r2SCAN+rVV10 gives the band of the antisymmetric N-C stretch of CH3 bonded to N (mixed with the rock of CH3 bonded to N; 3 modes per cell) at the reacting site after the step O-H* + Mo(NMe2)4 → O-Mo(NMe2)3* + HNMe2 on alpha-cristobalite SiO₂ (101) surface carrying 4.9 × 10¹⁴ single silanols/cm² (1.6 nm² surface cell) (remark: such values missed their lab check in r2SCAN+rVV10; the product may have lower forms) a harmonic wavenumber (intensity-weighted mean) of 1166 cm-1.